Simulation summary

slab model of the tetragonal ZrO₂ (110) surface (P42/nmc, free-standing, 7 cation layers), clean slab, indexed to a 3.6 × 3.6 × 5.2 Å bulk cell
functional: r2SCAN+rVV10
remark: not checked against measurements; it may have no barrier to the lower form; only metastable
mean bond length in cation layer 1 (counted from the surface, mean of both faces): 2.082 Å
mean bond length in cation layer 2 (counted from the surface, mean of both faces): 2.154 Å
mean bond length in cation layer 3 (counted from the surface, mean of both faces): 2.161 Å
mean bond length in cation layer 4 (counted from the surface, mean of both faces): 2.154 Å

substrate-free HfO₂ film with a thickness of 8 cation layers, cut parallel to the (110) plane of the polar Pca21 crystal, polar axis along c, 3 H₂O adsorbed on each surface per 36 Å² cell
functional: r2SCAN+rVV10
remark: not checked against measurements
mean bond length in cation layer 1 (counted from the surface, mean of both faces): 2.125 Å
mean bond length in cation layer 2 (counted from the surface, mean of both faces): 2.122 Å
mean bond length in cation layer 3 (counted from the surface, mean of both faces): 2.130 Å
mean bond length in cation layer 4 (counted from the surface, mean of both faces): 2.129 Å